At the GLLB-SC level, Ga5Al3Se5S3 (P3m1) (pressure: 6 GPa) shows a harmonic average of the effective mass of holes over crystal directions of 0.451 m_e.